rev-vdW-DF2 gives Mo(N(CH3)2)4/Mo(321) with 5.4 nm⁻² of preadsorbed Si (periodic surface cell of 1.67 square nanometres) a longest Mo-N bond length within the adsorbate of 1.95 Å, a longest C-N bond length within the adsorbate of 1.46 Å and a C-H bond length within the adsorbate of 1.14 Å.